Calculated properties

Cu8SnS8 in P-4m2 by r²SCAN => ε″ (interband, 0.5 eV) 36, ε″ (interband, 0.75 eV) 13, ε″ (interband, 1 eV) 6.4, ε″ (interband, 1.25 eV) 2.9, ε″ (interband, 1.5 eV) 1.5, ε″ (interband, 2 eV) 1.9